Computed values

When Cl on O's site in orthorhombic CaTiO3 [Pnma] (site 4c at 0.48 0.25 0.58, in the growth that favours it most) is calculated with r²SCAN with HSE06 band edges (remark: further charges may be stable; By its imaginary polar vibration the perfect crystal would distort at 0 K, and these numbers are for the undistorted form), the formation energy with Fermi level at valence band top (charge +1) is -1.56 eV.

We ran r²SCAN with HSE06 band edges on V on Nb's site in Ba2GaNbO6 [Fm-3m] (in the growth that favours it most) (remark: further charges may be stable) and found that its formation energy with Fermi level at valence band top (charge +2) is -0.06 eV, its formation energy with Fermi level at valence band top (charge 0) is 1.82 eV, its formation energy with Fermi level at valence band top (charge -1) is 4.73 eV, its formation energy with Fermi level at valence band top (charge -2) is 8.23 eV and its formation energy with Fermi level at valence band top (charge -3) is 12.74 eV.